DFT results

D019 InTi3 [P6_3/mmc] | DFT-PBEsol | ρ: 6.15 g/cm^3 | ΔE vs. competing phases: -26 meV atom⁻¹ | electronic density of states at the Fermi level N(E_F): 0.76 per eV per atom
Mg2NbN3 [C2/m] | DFT-r2SCAN | ρ: 4.88 g/cm^3 | ΔE vs. competing phases: 17 meV atom⁻¹ | cohesive energy: 5.26 eV/atom